Computed values

RhPd₄ in R3̄m, No. 166
functional: r²SCAN
E_f: 0.03 eV/atom

ScFe6Si6 in P6/mmm
functional: r²SCAN
B0: 159 GPa